GaAlN2(11-20) surface (No. 156), 6.3 Å film by DFT (PBEsol) => theoretical minimum direct energy gap 2.259 eV
BiSbSe3 (Cc), (010) surface, 7.5 Å film by HSE06@PBE => theoretical minimum direct energy gap 1.875 eV